DFT results

A neutral In-on-Na antisite in Na3AgIn2 (Fd-3m) (24-atom cell, from the pure elements) was studied in DFT-PBEsol, where its formation energy equals 0.1 eV. Within DFT (r2SCAN), the (010) surface of SnGeO4 (Cmmm) (13.1 Å film) (remark: doubtful: it includes the strain energy of another functional's geometry) is found to have a surface formation energy of 1.3 J m-2. SnGeSeTe (R3m) was studied in PET-MAD-S 1.6 (machine-learned potential) (remark: doubtful: it relaxed to a cell whose proportions differ from the given one's by over 8%), where its formation enthalpy equals -0.2 eV atom⁻¹. Within DFT (r2SCAN), the (100) surface of Ti2SiGe (C2/m) (4.3 Å film) is found to have a DOS near EF (about ±0.2 eV) of 0.431 states/eV per atom. Zn incorporated on the Ga sublattice (Zn_Ga) (site 1 of 5) in Ga₅AlP₅As (Pm) (1 out of 10) was studied in PBE+D3(BJ) (remark: doubtful: it includes the strain energy of another functional's geometry), where its ΔE_sub equals 0.9 eV. O substituting for N (next to 2 Nb and 4 Zr) in ZrNbN2 (Pmma) (25% O) was studied in DFT-PBEsol, where its unit-cell edge length a equals 5.549 angstrom, its unit cell dimension b equals 3.036 angstrom, its lattice parameter c equals 5.278 angstrom, its mean dopant-site bond length (CN = 6) equals 2.271 angstrom and its volumetric strain based on volume per atom equals 0.404 %. A neutral Sc-on-In antisite (Sc_In) (site 2 of 2) in ordered Sc₀.₅In₀.₅N (P2/m) (24 atoms per supercell, pure elements as reference) was studied in DFT-PBEsol, where its formation energy equals -4.4 eV. Within DFT (LDA), ScInO₃ (R3c) is found to have a hole eff. mass (directional harmonic avg.) of 1.678 m_0.